Calculated properties

compound, case, theory, remark, result
α-quartz O2Si, "C–Cu complex (C(O)–Cu(i)), charge +1, spin 1, about C1 symmetry, nucleus: O with 2 Si at 1.64 to 1.68 Å and 1 Cu at 2.05 Å, 2.6 Å from the atom with the most spin", HSE06, "the ground state is unsure; the sign means little, as η is near 1", nuclear quadrupole coupling constant of ¹⁷O 4.33 MHz; nuclear quadrupole coupling asymmetry η 0.92
alpha-Al2O3, "F–vacancy complex (FO–VO), charge 0, spin 1/2, about C1 symmetry, nucleus: O with 4 Al at 1.85 to 2.02 Å, 3.05 Å from the atom with the most spin", r²SCAN on HSE06 geometries, -, nuclear quadrupole coupling constant of ¹⁷O 2.44 MHz; Voronoi spin population of the atom 0.038 electrons
baddeleyite-type HfO2, "Co dopant on a Hf site (CoHf), charge -1, spin 2, about C1 symmetry, nucleus: O with 3 Hf at 2.10 to 2.19 Å and 1 Co at 2.31 Å, 2.31 Å from the atom with the most spin", r²SCAN on HSE06 geometries, -, nuclear quadrupole coupling constant of ¹⁷O -1.32 MHz; Voronoi spin population of the atom 0.051 electrons